Calculated properties

CaMnAgGe2 (calcium manganese silver germanide) (No. 22)
functional: optB88-vdW
magnetic moment: 0.75 μB per atom